{"formula": "orthorhombic Pd₃Bi", "sg": "Pmma, #51", "case": "DFT structure at the r2SCAN level, a axis longest and c shortest", "xc": "GGA-PBEsol", "vF (Fermi-surface average) [×10⁵ m/s]": 4.36}
{"formula": "monoclinic W₂NiP₃", "sg": "C2/m, #12", "case": "r2SCAN-relaxed structure, b < c < a", "xc": "r2SCAN + spin-orbit coupling", "vF (Fermi-surface average) [×10⁵ m/s]": 3.40}
{"formula": "transjordanite (Ni₂P)", "case": "r2SCAN lattice parameters and atomic positions", "xc": "r²SCAN", "vF (Fermi-surface average) [×10⁵ m/s]": 3.59}
{"formula": "skutterudite LaOs₄P₁₂", "case": "r2SCAN lattice parameters and atomic positions", "xc": "LAK", "vF (Fermi-surface average) [×10⁵ m/s]": 2.63}
{"formula": "orthorhombic Hf₃Ni₄Ge₄", "sg": "Immm, #71", "case": "relaxed using the r2SCAN functional, a the shortest axis and c the longest", "xc": "LAK", "vF (Fermi-surface average) [×10⁵ m/s]": 3.77}
{"formula": "Nb3B4", "sg": "Immm", "case": "r2SCAN structure, axes a < b < c", "xc": "r²SCAN", "vF (Fermi-surface average) [×10⁵ m/s]": 7.28}
{"formula": "tetragonal V₂H", "sg": "I4₁/amd, #141", "case": "r2SCAN lattice parameters and atomic positions", "xc": "r²SCAN", "vF (Fermi-surface average) [×10⁵ m/s]": 4.18}
{"formula": "hexagonal Laves phase LaOs₂", "case": "r2SCAN lattice parameters and atomic positions", "xc": "r²SCAN", "vF (Fermi-surface average) [×10⁵ m/s]": 3.51}
{"formula": "orthorhombic La₂Zn₃Ge₆", "sg": "Cmcm, #63", "case": "crystal structure from r2SCAN, cell edges c, a, b in order of increasing length", "xc": "GGA-PBEsol", "vF (Fermi-surface average) [×10⁵ m/s]": 5.04}
{"formula": "orthorhombic LaNiGa₂", "sg": "Cmmm, #65", "case": "geometry optimized at the r²SCAN level, axis convention a < c < b", "xc": "r²SCAN", "vF (Fermi-surface average) [×10⁵ m/s]": 4.58}
{"formula": "Chevrel-phase Mo₃Se₄", "case": "r2SCAN lattice parameters and atomic positions", "xc": "r2SCAN + spin-orbit coupling", "vF (Fermi-surface average) [×10⁵ m/s]": 1.35}
{"formula": "hexagonal Zr₅Sn₃", "sg": "P6₃/mcm, #193", "case": "r2SCAN lattice parameters and atomic positions", "xc": "LAK", "vF (Fermi-surface average) [×10⁵ m/s]": 3.66}